Calculated properties

- orthorhombic Nb3WSi8(010) [Immm, No. 71], 4.1 Å thick layer: PBE N(E) within ~0.2 eV of EF 0.961 states/eV per atom
- MgIr2Si [Fm-3m], (110) surface, 8.4 Å film: optB88-vdW N(E) within ~0.2 eV of EF 0.473 states/eV per atom